First-principles data

Si–O bond cleavage in water of the SiON model cluster Si(NH2)(OH)2–OSiH3 by OH⁻ accompanied by N(CH3)4⁺, reactants plus 3 explicit H2O, preformed etchant complex conc. 1 M, associative mechanism / r2SCAN-D4/SMD//B3LYP-D4 (remark: this method missed its lab check) / ΔG(separated reactants → reactant complex) at 25 °C: -19.6 kJ/mol / ΔG of TS1 for Si-O bond formation at 25 °C with respect to the separate reactants: 34.7 kJ/mol / relative free energy ΔG of the adduct IM1 at 25 °C (separated reactants taken as zero): 2.7 kJ/mol / ΔG of TS2 vs. separated reactants (H transfer, 25 °C): 8.1 kJ/mol / G_rel of intermediate 2 (adduct, 25 °C, reference: reactants at infinite separation): -9.5 kJ/mol / Gibbs energy of the third reaction intermediate (adduct) minus the summed Gibbs energies of the individual reactants at 25 °C: -17.2 kJ/mol
amorphous In-Ga-Zn oxide (In:Ga:Zn = 3:1:1), O atom (bonded to 1 In, 1 Ga and 2 Zn; 2.85 Å from the defect) at interstitial H (charge +1; as a hydroxyl; nearest metals In at 2.4 Å, Zn at 2.5 Å, Zn at 2.6 Å, In at 2.6 Å and In at 2.6 Å) / r²SCAN (remark: such values missed their lab check; a learned potential made the glass; the sign means little, as η is near 1) / C_Q(¹⁷O): 1.89 MHz / electric field gradient asymmetry parameter: 0.91
individual Pt atom on an uncovered RuO2(110) substrate / r2SCAN+rVV10 (remark: this method missed its lab check on barriers; the slab's magnetism may be an artefact) / hopping barrier along the easiest diffusion direction: 0.721 eV / second-lowest directional hopping barrier for surface diffusion: 0.954 eV
amorphous In-Zn mixed oxide with a molar In-to-Zn ratio of 2:1, In atom (bonded to 5 O and 1 H; to 6 O without the defect; 2.26 Å from the defect) at an O vacancy holding two H (charge +2; as one H on metal and a hydroxyl; the missing O was bonded to 4 In; nearest metals In at 2.1 Å, In at 2.3 Å, In at 2.3 Å, In at 2.7 Å and Zn at 3.7 Å) / HSE06 on r2SCAN geometries (remark: such values missed their lab check, which had only other elements; a learned potential made the glass) / C_Q(¹¹⁵In): 282 MHz
fluorite calcium fluoride, defect pair of La on the Ca site and Na on the Ca site (La_Ca–Na_Ca), most stable configuration of each charge state / HSE (remark: not checked against measurements) / relaxation volume in charge state -1 with the Fermi level at the valence band maximum: 16.4 Å^3 / relaxation volume at charge -1, Fermi level at the bottom of the conduction band: 4.2 Å^3
a-In–Ga–Zn–O with cation ratio In:Ga:Zn = 1:4:1, In atom (bonded to 5 O and 1 H; to 6 O without the defect; 2.04 Å from the defect) at an O vacancy holding two H (charge +2; as one H on metal and a hydroxyl; the missing O was bonded to 1 In, 1 Ga and 1 Zn; nearest metals Ga at 2.0 Å, In at 2.2 Å, Zn at 2.2 Å, Ga at 3.2 Å and Ga at 3.8 Å) / r²SCAN (remark: such values missed their lab check, which had only other elements; a learned potential made the glass) / C_Q(¹¹⁵In): -291 MHz / electric field gradient asymmetry parameter: 0.28
atomic Cl adsorbed on Ni/Si-terminated NiSi(111) precovered with 0.6 iPr-dad per nm², 1.54 nm² cell, iPr-dad: 1,4-diisopropyl-1,4-diazabutadiene / r2SCAN+rVV10//rev-vdW-DF2 (remark: the same calculation in rev-vdW-DF2 missed its lab check on clean surfaces; the clean surface's cell may differ in width) / shift in adsorption energy vs. the clean surface (positive if weaker): -0.07 eV
wurtzite ZnO (space group P63mc), Na on Zn's site next to S on O's site, charge +1 / r²SCAN / Bader partial charge q on one oxygen atom lying 1.5 Å from the defect center: -1.15 e / average net Bader charge of 2 oxygen atoms at a distance of 2.4 Å from the defect centre: -1.29 e / Bader partial charge q on one zinc atom lying 3.2 Å from the defect center: 1.28 e / average Bader charge of 2 Zn atoms 3.3 Å from the defect center (lower-valued of 2 types at that distance): 1.19 e / q_Bader(Zn) for one atom 3.3 Å from the defect center (higher of 2 distinct values at this distance): 1.26 e / Bader partial charge q on one oxygen atom lying 3.4 Å from the defect center: -1.26 e
gas-phase abstraction Ir(cod)Cp + OH → Ir(cyclo[CH2CH2CHCHCH2CHCHCH])Cp + H2O, cod: 1,5-cyclooctadiene / PW6B95-D3(BJ)//ωB97X-D3(BJ) (remark: the same calculation in ωB97M-V missed its lab check on activation energies) / ΔH‡ (298 K, doublet path, vs. separated reactants): -28.9 kJ/mol
H-covered Ge(001)-2×1, reaction BCl3(g) + H* → BCl2* + HCl(g) (exchange with a surface group; the two bonds swap partners) at a surface Sn atom next to Ge, 2.56 nm² cell / r2SCAN+rVV10 (remark: not checked against measurements) / pre-reaction adsorption energy, negative when bound: -0.41 eV / overall reaction energy, from separated reactants to separated products: 0.60 eV / energy change from separated reactants to products still adsorbed on the surface: 0.36 eV / desorption energy of the gaseous product: 0.24 eV
bare monoclinic HfO2(-111), band of the antisymmetric deformation of CH3 bonded to N (8 modes per cell) at the reacting site after the step SiMe2(NMe2)2 → SiMe2(NMe2)* + NMe2*, 1.3 nm² cell / rev-vdW-DF2 (remark: such values missed their lab check in r2SCAN+rVV10; the product may have lower forms) / ω_harm (intensity-weighted mean): 1439 cm^-1
cubic diamond (carbon), Na on a lattice site (Na_C), charge -2, spin 1/2, about C3v symmetry, nucleus: C with 3 C at 1.46 Å and 1 Na at 1.91 Å, 3.15 Å from the atom with the most spin, mean of 3 alike / r2SCAN on HSE06 geometries / Voronoi atomic spin population ρ: 0.039 electrons
bare Ni(111), ordered monolayer of the thiol C8H18S (R-SH → RS* + ½ H2, R = octyl), 4.81 molecules per nm², 1 per cell / r2SCAN+rVV10 on rev-vdW-DF2 geometries (remark: not checked against measurements; uncertain by about 0.2 μB) / change in slab spin moment due to the molecular overlayer (ferromagnetic state): -0.6 μB per molecule
cadmium selenide (space group No. 186), Br replacing Se at the I2 fault, (0001) plane,, q = +1 / r2SCAN (VASP) / Bader charge of Br at the site nearest the fault plane: -0.6 e / minimum Br–Cd separation for the site nearest the fault plane: 2.908 Å / off-center displacement of Br at the site closest to the fault plane: 0.01 Å / Bader charge on Br in the bulk-like region far from the fault: -0.6 e / shortest nearest-neighbour distance d(Br–Cd) at a site remote from the fault: 2.911 Å / off-center displacement of Br far from the fault: 0.01 Å
zinc-blende ZnS(110), with one H2S for each top Zn, a third of them split into SH and H, band of the rock of CH3 bonded to Si (mixed with the antisymmetric Si-C stretch of CH3 bonded to Si; the 3rd highest in wavenumber of 3 such; 2 modes per cell) at the reacting site after the step S-H* + SiMe3(NMe2) → S-SiMe3* + HNMe2, 1.2 nm² cell / r2SCAN+rVV10 (remark: the product may have lower forms) / ω_harm (intensity-weighted mean): 689 cm^-1 / ω_harm (D in place of H): 537 cm^-1
am-Ga2O3, O atom (bonded to 3 Ga; 2.86 Å from the defect) (the higher in shift of 2 such) at interstitial H (charge +1; as a hydroxyl; nearest metals Ga at 2.5 Å, Ga at 2.5 Å, Ga at 2.8 Å, Ga at 2.9 Å and Ga at 3.2 Å) / r²SCAN (remark: not checked against measurements; a learned potential made the glass; includes a lasting rearrangement of the glass; without the cell's charged background, about 0.2 eV higher per unit of positive charge; with the core hole its sign may differ) / O 1s binding energy shift in the initial-state approximation, relative to the O mean in the pristine film: 0.41 eV / O 1s binding energy shift in the initial-state approximation, relative to the same atom without the defect: 0.07 eV
ordered Hf0.5Zr0.5O2 (space group No. 7), defect pair of Al on the Zr site and La on the Hf site (Al_Zr–La_Hf), polar orthorhombic phase, Hf and Zr in alternate (001) planes, charge -1, spin 1/2, about C1 symmetry, nucleus: Hf with 7 O at 2.05 to 2.27 Å, 2.11 Å from the atom with the most spin / HSE (remark: this charge is never the stable one) / Voronoi atomic spin population ρ: -0.017 electrons / l = 0 projected spin population in the atom's PAW sphere: -0.001 electrons / p-projected spin magnetization within the atom's PAW sphere: -0.001 electrons / d-projected spin magnetization within the atom's PAW sphere: -0.017 electrons
wurtzite AlN with B on 12.5% of the cation sites and La on 12.5% of the cation sites, stress-free, one quasi-random Al36B6La6N48 cell, lowest unconstrained path found for polarization reversal in 48 formula units / r²SCAN (remark: not checked against measurements) / switching barrier Eb: 28.1 meV per formula unit
near-interfacial In DB backed by one O and two As in the Al2O3/InAs(001) heterostructure (In-terminated substrate), in InAs, 0.5 Å from the lower cation-terminated InAs(001)/Al2O3 interface (no. 2) / r²SCAN (remark: one site in one model; one charge is only metastable; a nearby site is lower; a lower state of another sort isn't counted; the same calculation in HSE06 failed its lab check on Si and SiC) / +1/0 trap level above the InAs valence band edge: 0.80 eV
sapphire (aluminum oxide), defect pair of Ge on the Al site and Hf on the Al site (Ge_Al–Hf_Al), charge +1, spin 1/2, about C3 symmetry, nucleus: Ge with 3 O at 1.83 Å, part of the defect and with the most spin / HSE (remark: this charge is never the stable one; the isotropic part lacks core polarization) / ⁷³Ge hyperfine principal value A1 (ordered by increasing magnitude): -1083 MHz / principal HFCC A(⁷³Ge), intermediate in magnitude: -1083 MHz / germanium-73 hyperfine interaction along the principal axis of strongest coupling: -1122 MHz
Mg_i in amorphous Ta39Al14N47, initially placed in the largest voids and relaxed, averaged over sites / PBEsol on r2SCAN geometries (remark: the same calculation in r2SCAN missed its lab check; a learned potential made the glass; single hops understate the barrier to diffusion) / minimum migration energy for one hop: 1.35 eV / saddle-point energy of the lowest-barrier hop relative to bulk Mg: 1.92 eV
amorphous In-Zn oxide (In:Zn = 1:5), O atom (neighbours Zn at 1.97 Å (which has 4 O), Zn at 2.04 Å (4 O), Zn at 2.11 Å (4 O), In at 2.11 Å (5 O)), defect-free, quenched sample 2, 1 eV broadening, energy scale calibrated to ZnO's measured peak / r2SCAN with half a core hole (remark: not checked against measurements; a learned potential made the glass) / O K-edge absorption cross section at the 1st of 3 peaks: 1.03 Mb / O K-edge XAS peak cross-section (peak 2 of 3): 1.37 Mb / photoabsorption cross-section σ at the 3rd of 3 O K-edge peaks: 0.52 Mb
Ta replacing Hf together with N replacing O, at the 180° domain wall on (100) in polar orthorhombic HfO2 (Pca2₁), tetragonal mode flipped across the wall, polar layers aligned, charge state 0, fractional positions (0, 0, 0) and (0.25, -0.25, 0.25) in the non-polar parent cell, O site of coordination 3, 1 defect per 51 Å² of wall / LDA on r2SCAN+rVV10 geometries (remark: not checked against measurements) / magnitude of the energy change of the defect from one domain to the other: 0.000 eV
lattice diffusion of F in Rh / RPBE+D4 (remark: the same calculation in r2SCAN missed its lab check) / sum of migration energy and any defect formation energy: 2.59 eV
ruthenium monosilicide (space group No. 221), isolated [111] nanowire with a diameter of 0.87 nm, made, 24 atoms/cell, cell formula Ru12Si12, 300 K, I ∥ wire axis / PBEsol on rescaled r2SCAN geometries (remark: not checked against measurements) / ballistic quantum conductance at ΔEF = -0.2 eV: 5.30 G₀ / ballistic quantum conductance at ΔEF = -0.1 eV: 6.58 G₀ / ballistic quantum conductance at ΔEF = +0.1 eV: 6.65 G₀ / ballistic quantum conductance at ΔEF = +0.2 eV: 6.34 G₀
tantalum carbide (space group No. 225), Ar_i migration, in its equilibrium configuration Ar kicks out a host C atom and occupies its site / r²SCAN (remark: not checked against measurements; the small cell strains the interstitial, raising its energy; the small cell strains the saddle, raising its energy; a lower path may have been missed) / classical energy barrier to three-dimensional migration (no ZPE): 3.53 eV / 3D migration energy barrier Em with zero-point correction: 3.53 eV
gaseous GeMe3Et, name: ethyltrimethylgermane / binary-encounter-Bethe (BEB) theory on G0W0 levels//ωB97X-D3(BJ) (remark: not checked against measurements) / energy of the electron-impact ionisation cross-section maximum: 68 eV
Ru2Al3 (space group No. 139), Pd diffusion by exchange with a vacancy, Pd substituting for Al together with an Al vacancy as the initial state, whose lowest-energy solute-vacancy complex places Pd on an Ru site / r²SCAN / Bader charge on Pd at the saddle point: -1.51 e / magnetic moment of Pd at the transition state: 0 μB / relaxation volume at the saddle point: -4.3 Å^3 / closest Pd-Al contact in the saddle-point configuration: 2.45 Å / closest Pd-Ru contact in the saddle-point configuration: 2.67 Å
a single Al adatom on Si(111), with one F on each top Si atom / HSE06+D3(BJ)//r2SCAN+rVV10 (remark: the same calculation in r2SCAN+rVV10 missed its lab check on metal adatoms; the program warned about an electronic state; an idealized termination) / ΔE_ads from the free atom (negative = exothermic): -1.644 eV
subsurface N_i beneath Al/Ni-terminated NiAl(110), least strongly bound atom of the N adlayer (10.0 nm⁻², 7 per cell), lowest-energy site at a depth of up to 2.15 Å, other adatoms remaining on the surface / BEEF-vdW on rescaled rev-vdW-DF2 geometries (remark: the same calculation in rev-vdW-DF2 missed its lab check on pure metals; the layer reconstructs the surface, and other reconstructions may be lower; reference state: metastable, as a structure with a displaced host atom lies over 1 eV lower) / ΔE relative to on-surface N: 0.92 eV
hydrogen-passivated (2×1) reconstruction of the germanium (001) surface, outside the reaction site, reaction SnH3* + H* → SnH2* + H2(g) (elimination from an adsorbed fragment; the group's H leaves with the other site's H) at the two atoms of one dimer (Ge-SnH3 and Ge-H), 2.56 nm² supercell / RPBE//r2SCAN+rVV10 (remark: not checked against measurements; the path's product lies well above the lowest) / Ea,rev (from adsorbed products): 0.08 eV
acid hydrolysis by H3O⁺ of the Si–H bond of the silicon model cluster Si(SiH3)F2–H in water, extra explicit waters: 3, etchant: 1 M, mechanism: associative / r2SCAN-D4/SMD//B3LYP-D4 (remark: this method missed its lab check; probably too high, as the hydronium must stay beside the bond) / ΔG(separated reactants → reactant complex) at 25 °C: 33.3 kJ/mol / relative free energy ΔG of the adduct IM1 at 25 °C (separated reactants taken as zero): 50.7 kJ/mol / G_rel of intermediate 2 (adduct, 25 °C, reference: reactants at infinite separation): 65.3 kJ/mol / G(TS3) − G(separated reactants), Si–H breaks, H transfers, 25 °C: 77.8 kJ/mol / free energy of the product complex with respect to the isolated reactants at 25 °C: -59.4 kJ/mol